Task: estimate the r²SCAN with spin–orbit coupling result for holes in Mg2V2O7 [P-1] (remark: The holes are so heavy that they may hop rather than move in bands, which the calculation assumes).
Answer: (PF/τ)_max (300 K) 7.1 ×10¹⁰ W/(m K² s), (PF/τ)_max (600 K) 8.5 ×10¹⁰ W/(m K² s) and (PF/τ)_max (900 K) 8.6 ×10¹⁰ W/(m K² s)

Q: What does HSE06 with spin–orbit coupling give for electrons in Al2SbP [P-4m2]?
A: The (PF/τ)_max (300 K) is 4.2 ×10¹⁰ W/(m K² s), the (PF/τ)_max (600 K) is 12 ×10¹⁰ W/(m K² s) and the (PF/τ)_max (900 K) is 26 ×10¹⁰ W/(m K² s).

Q: What does r²SCAN with spin–orbit coupling give for free holes in triclinic CaGe2O5 [P-1]?
A: The (PF/τ)_max (300 K) is 14 ×10¹⁰ W/(m K² s), the (PF/τ)_max (600 K) is 20 ×10¹⁰ W/(m K² s) and the (PF/τ)_max (900 K) is 20 ×10¹⁰ W/(m K² s).

Task: estimate the HSE06 with spin–orbit coupling result for electron transport in monoclinic Sc2GeTe4 [C2/m].
Answer: (PF/τ)_max (300 K) 15 ×10¹⁰ W/(m K² s), (PF/τ)_max (600 K) 35 ×10¹⁰ W/(m K² s) and (PF/τ)_max (900 K) 53 ×10¹⁰ W/(m K² s)

Task: estimate the r²SCAN with spin–orbit coupling result for electron transport in orthorhombic ordered Ba0.75Ca0.25O [Amm2].
Answer: (PF/τ)_max (300 K) 7.9 ×10¹⁰ W/(m K² s), (PF/τ)_max (600 K) 27 ×10¹⁰ W/(m K² s) and (PF/τ)_max (900 K) 52 ×10¹⁰ W/(m K² s)

Task: estimate the r²SCAN with spin–orbit coupling result for electron transport in cubic Zr3Ni3Sb4 [I-43d] (remark: The undoped crystal's own electrons and holes change the coefficient by 10 μV/K or more up to 10¹⁹ per cm³ at 600 K and up to 10¹⁹ at 900 K, and the second set's often at heavier doping and lower temperature too. Those values hang on the gap, and on giving electrons and holes the same relaxation time. HSE06 gives these bands a gap of 0.55 eV).
Answer: (PF/τ)_max (300 K) 5.4 ×10¹⁰ W/(m K² s), (PF/τ)_max (600 K) 13 ×10¹⁰ W/(m K² s) and (PF/τ)_max (900 K) 21 ×10¹⁰ W/(m K² s)

Q: What does r²SCAN with spin–orbit coupling give for holes in La3Mg2Sb3O14 [R-3m]?
A: The (PF/τ)_max (300 K) is 15 ×10¹⁰ W/(m K² s), the (PF/τ)_max (600 K) is 22 ×10¹⁰ W/(m K² s) and the (PF/τ)_max (900 K) is 22 ×10¹⁰ W/(m K² s).

Task: estimate the HSE06 with spin–orbit coupling result for electron transport in tetragonal silver periodate [I41/a].
Answer: (PF/τ)_max (300 K) 2.6 ×10¹⁰ W/(m K² s), (PF/τ)_max (600 K) 7.0 ×10¹⁰ W/(m K² s) and (PF/τ)_max (900 K) 12 ×10¹⁰ W/(m K² s)

Q: What does HSE06 with spin–orbit coupling give for free holes in orthorhombic CaRh2B2 [Fddd]?
A: The (PF/τ)_max (300 K) is 0.93 ×10¹⁰ W/(m K² s), the (PF/τ)_max (600 K) is 5.6 ×10¹⁰ W/(m K² s) and the (PF/τ)_max (900 K) is 13 ×10¹⁰ W/(m K² s).

Q: What does HSE06 with spin–orbit coupling give for electron transport in monoclinic Ti(TeO3)2 [P21/c]?
A: The (PF/τ)_max (300 K, abs(S) ≥ 100 μV/K) is 6.4 ×10¹⁰ W/(m K² s).

Task: estimate the r²SCAN with spin–orbit coupling result for electrons in MgAl2SiN4 [I-42m].
Answer: (PF/τ)_max (300 K) 2.7 ×10¹⁰ W/(m K² s), (PF/τ)_max (600 K) 9.9 ×10¹⁰ W/(m K² s) and (PF/τ)_max (900 K) 23 ×10¹⁰ W/(m K² s)

Task: estimate the r²SCAN with spin–orbit coupling result for free holes in hexagonal NaBaP [P-62m].
Answer: (PF/τ)_max (300 K, abs(S) ≥ 100 μV/K) 3.5 ×10¹⁰ W/(m K² s)

Task: estimate the r²SCAN with spin–orbit coupling result for electron transport in triclinic Sr3Al3N5 [P-1].
Answer: (PF/τ)_max (300 K, abs(S) ≥ 100 μV/K) 2.4 ×10¹⁰ W/(m K² s)

Task: estimate the HSE06 with spin–orbit coupling result for electron transport in monoclinic Ga(SO4)F [C2/c].
Answer: (PF/τ)_max (300 K) 3.0 ×10¹⁰ W/(m K² s), (PF/τ)_max (600 K) 8.5 ×10¹⁰ W/(m K² s) and (PF/τ)_max (900 K) 15 ×10¹⁰ W/(m K² s)

Task: estimate the HSE06 with spin–orbit coupling result for free holes in tetragonal ordered AgIn0.5Ga0.5Se2 [I-4].
Answer: (PF/τ)_max (300 K) 7.6 ×10¹⁰ W/(m K² s), (PF/τ)_max (600 K) 24 ×10¹⁰ W/(m K² s) and (PF/τ)_max (900 K) 41 ×10¹⁰ W/(m K² s)

Q: What does hybrid DFT (HSE06) give for free holes in rhombohedral NaSmSe2 [R-3m]?
A: The (PF/τ)_max (300 K) is 17 ×10¹⁰ W/(m K² s), the (PF/τ)_max (600 K) is 40 ×10¹⁰ W/(m K² s) and the (PF/τ)_max (900 K) is 64 ×10¹⁰ W/(m K² s).